Computed values

Calculations on corundum-type diindium trioxide(0001) surface (film thickness 4.9 Å) with PBE0@PBE yield an ionization energy of 7.17 eV. Measurements on In2O3 (Ia-3) find an ionisation energy of 8.15 eV.

With HSEsol, we obtain for a free-standing 2D crystal of Bi3SbSe2Te4 (remark: doubtful) an ionization energy of 5.63 eV.

Calculations on the (10-10) surface of wurtzite CdTe in P63mc (16.2 Å film) with r2SCAN+rVV10 yield an ionization energy of 5.58 eV. When CdTe (F-43m) is measured, the ionisation energy is 5.8 eV.

With r²SCAN, we obtain for trigonal Al2NP(11-20) surface in P3m1 (film thickness 8.7 Å) an ionization energy of 5.27 eV.

Calculations on the (11-20) surface of LiCl in P63mc (9.8 Å film) with HSE06+D3(BJ) yield an ionization energy of 8.57 eV.

Calculations on a (11-20)-oriented surface of trigonal AgAlTe2 (silver aluminum ditelluride) in P3m1 (film thickness 8.8 Å) with GGA-PBEsol yield an ionization energy of 5.30 eV.

Calculations on the (11-20) surface of MgZnO2 in R-3m (7.5 Å film) with GGA-PBE yield an ionization energy of 4.27 eV.

Calculations on a sheet of ZnGeBr6 in R3 (1 layer) with optB86b-vdW yield an ionization energy of 7.02 eV.

With GGA-PBE, we obtain for a free-standing 2D crystal of monoclinic MoSTe in Cm (1L) (remark: doubtful) an ionization energy of 4.85 eV.

With r²SCAN, we obtain for rock-salt lithium hydride(110) surface (film thickness 14.2 Å) an ionization energy of 4.61 eV.

With GGA-PBEsol, we obtain for the (010) surface of karrooite (MgTi2O5) in Cmcm (9.8 Å film) an ionization energy of 7.63 eV.

With GGA-PBE, we obtain for a (10-10) film of GaAs (about 10 Å thick, with Sb for the outermost As) an ionization energy of 4.08 eV.

Calculations on a (010)-oriented surface of monoclinic Ge2Sb2Te5 (GST225) in Cm (film thickness 6.1 Å) with GGA-PBE yield an ionization energy of 4.54 eV.

With PBE+D3(BJ), we obtain for zinc-blende gallium monophosphide(110) surface (film thickness 9.6 Å) an ionization energy of 5.32 eV. When the (110) surface of GaP (F-43m) is measured, the ionisation energy is 5.98 eV (single crystal, (110) face, 1x1 surface).

With GGA-PBEsol, we obtain for the (100) surface of Pb5Se3Te2 in C2/m (6.4 Å film) an ionization energy of 4.70 eV.

Calculations on cuprite-type disilver oxide(111) surface (film thickness 8.3 Å) with GGA-PBE yield an ionization energy of 5.15 eV.

Calculations on zinc-blende aluminium arsenide(110) surface in F-43m (film thickness 8.1 Å) with GGA-PBEsol yield an ionization energy of 5.40 eV. Experimentally, AlAs (F-43m) has an ionisation energy of 6 eV.

With LDA, we obtain for a sheet of Sb4S3Te3 in Cm (1 layer) an ionization energy of 5.28 eV.

With GGA-PBE, we obtain for a (11-20)-oriented slab of AlN (aluminium nitride) (roughly 8 Å in thickness, outermost Al sites occupied by Ga) an ionization energy of 5.91 eV.

With PBE+U, we obtain for monoclinic ordered Zr0.5Ti0.5O2(100) surface in C2/m (film thickness 5.1 Å) an ionization energy of 5.48 eV.

With r2SCAN+D3(BJ), we obtain for a free-standing 2D crystal of monoclinic Sb4SSe3Te2 in Cm (1L) (remark: doubtful) an ionization energy of 5.76 eV.

Calculations on the O_C defect in a sheet of C (carbon) (1 out of 32) with GGA-PBE yield an ionization energy of 3.93 eV.

With TPSS, we obtain for a sheet of r-BN in R3m (5 layers) (remark: doubtful) an ionization energy of 5.29 eV.

Calculations on a free-standing 2D crystal of epsilon-indium(II) selenide (2-layer-thick film) with PBE+D3(BJ) yield an ionization energy of 5.63 eV.